{"compound": "Al4SSeTe2", "system": "two-dimensional (2D) nanosheet", "method": "r²SCAN", "remark": "doubtful", "IP [eV]": 5.41}
{"compound": "BaZnF4", "space_group": "Cmc21", "system": "(110) surface, 12.1 Å film", "method": "PBE0@PBE", "IP [eV]": 8.54}